DFT results

r²SCAN+U predicts that Mn5O8 (space group C2/m) has a relative volume change on filling with lithium of 7.2 %, an average Li intercalation voltage of 2.75 V, an average Li binding energy at interstitial sites of 2.75 eV atom⁻¹, a number of Li atoms inserted per formula unit of 1 and an energy above competing phases after full Li insertion of 31 meV per atom. r²SCAN+U gives rodolicoite (FePO4) a relative volume change on filling with lithium of -5.2 %, an average Li intercalation voltage of 3.17 V, an average Li binding energy at interstitial sites of 3.17 eV atom⁻¹, a number of Li atoms inserted per formula unit of 1 and an energy above competing phases after full Li insertion of 29 meV per atom. r²SCAN+U predicts that FeBiF6 (space group R-3) has a relative volume change on filling with lithium of 3.1 %, an average Li intercalation voltage of 3.26 V, an average Li binding energy at interstitial sites of 3.26 eV atom⁻¹, a number of Li atoms inserted per formula unit of 1 and an energy above competing phases after full Li insertion of 67 meV per atom. r²SCAN+U predicts that NbFeO4 (space group C2/m) has a relative volume change on filling with lithium of 8.9 %, an average Li intercalation voltage of 2.24 V, an average Li binding energy at interstitial sites of 2.24 eV atom⁻¹, a number of Li atoms inserted per formula unit of 1 and an energy above competing phases after full Li insertion of 34 meV per atom. r²SCAN+U gives GdMnO4 (space group I41/amd) a relative volume change on filling with lithium of 5.5 %, an average Li intercalation voltage of 2.90 V, an average Li binding energy at interstitial sites of 2.90 eV atom⁻¹, a number of Li atoms inserted per formula unit of 1 and an energy above competing phases after full Li insertion of 187 meV per atom. r²SCAN+U gives Co3NiPbO8 (space group C2/m) a relative volume change on filling with lithium of -0.9 %, an average Li intercalation voltage of 3.92 V, an average Li binding energy at interstitial sites of 3.92 eV atom⁻¹, an energy above competing phases after full Li insertion of 62 meV per atom and an average Li insertion potential of 3.92 V. r²SCAN+U predicts that FeYF6 (space group R-3) has a relative volume change on filling with lithium of -4.1 %, an average Li intercalation voltage of 3.11 V, an average Li binding energy at interstitial sites of 3.11 eV atom⁻¹, a number of Li atoms inserted per formula unit of 1 and an energy above competing phases after full Li insertion of 92 meV per atom.